Computed values

monoclinic B2PN (space group Cm, no. 8) by r2SCAN+rVV10 (remark: doubtful: it includes the strain energy of another functional's geometry) -> formation energy referenced to the P63mc phases of BN and BP 548.0 meV/atom
monoclinic B4P3N (space group Cm, no. 8) by PBE (remark: doubtful: it includes the strain energy of another functional's geometry) -> formation energy referenced to the P63mc phases of BN and BP 353.3 meV/atom
trigonal B8PN7 (space group P3m1, no. 156) by LDA (remark: doubtful: it includes the strain energy of another functional's geometry) -> formation energy referenced to the P63mc phases of BN and BP 290.4 meV/atom